Computed values

According to r2SCAN+D3(BJ), rhombohedral indium zinc sulfide [R3m] (remark: without LO-TO splitting) has a highest-frequency Γ mode without LO–TO splitting of 373 1/cm. According to MACE-MPA-0 (machine-learned potential), AlGe2O6Ta [R-3m] (remark: without LO-TO splitting) has a highest-frequency Γ mode without LO–TO splitting of 764 1/cm. At the rev-vdW-DF2 level, Ga3PtSr [I4mm] (at 5 GPa) shows a volume of 19.7 Å³ per atom. At the MACE-MPA-0 (machine-learned potential) level, Ge3Y [Cmcm] shows a lowest zone-center optical phonon frequency (negative if imaginary) of 14.57 1/cm. At the DFT-PBEsol level, TaZn7 [Fm-3m] shows a bulk elastic modulus of 113 GPa. At the DFT-r2SCAN level, S2Sc4SeSi [P2/m] shows an average distance from the Sc site to its 6 nearest neighbors of 2.675 Å. At the PET-OMAD-S (machine-learned potential) level, In4P2AsSb [P-4m2] shows a bulk elastic modulus of 54 GPa. At the DFT-HSE06 level, NiVF6 [R-3] (remark: not the ground state) shows a magnetic moment per atom of 0.38 μ_B/atom. At the r2SCAN+D3(BJ)-ATM level, C4CuK3N4 [R3c] shows a volume of 18.6 Å³ per atom. According to DFT-HSE06, In3Al2As3Sb2 [R3m] (+3% biaxial strain in the (10-10) plane) has an energy difference ΔE with respect to the unstrained lattice of 17.27 meV/atom and a mean biaxial stress (tension positive) of 3.116 GPa. According to DFT-HSE06, Au2CaSi2 [Fmmm] has a theoretical band gap of 0.00 eV. According to DD-PBE0, AlAs2Ga2InSb2 [Cm] has a theoretical band gap of 0.53 eV. At the DFT (LDA) level, Cd4MgS2Se3 [Imm2] shows a theoretical minimum direct energy gap of 0.822 eV. According to r2SCAN+rVV10, HfSnS3Te [P3m1] has an E_form of -1.05 eV atom⁻¹. At the PET-OMAD-S+D3(BJ) (machine-learned potential) level, WMoS4 [P-6m2] (-3% uniaxial strain along [11-20], other dimensions held) shows an energy difference ΔE with respect to the unstrained lattice of 12.29 meV/atom and a uniaxial tensile stress (negative in compression) of -8.319 GPa. According to PBEsol+D3(BJ)-ATM, HfIrMgTl [F-43m] has a harmonic average of the effective mass of holes over crystal directions of 0.480 m_e, a VRH shear modulus G of 37.87 GPa, a Young's modulus (Voigt–Reuss–Hill average) of 105.0 GPa, a c11 of 163.9 GPa and a c12 of 149.4 GPa.